1. arsenic pentaselenide (As2Se5) (Fdd2): r2SCAN+rVV10 energy separation between the two highest valence bands 0.00 eV
2. strontium pyroniobate (Sr2Nb2O7) (C2/m): r2SCAN energy separation between the two highest valence bands 0.20 eV
3. Cs5TlCl6 (C2/m): r2SCAN+rVV10 energy separation between the two highest valence bands 0.60 eV
4. lithium metaplumbate (Li2PbO3) (C2/c): r2SCAN energy separation between the two highest valence bands 0.02 eV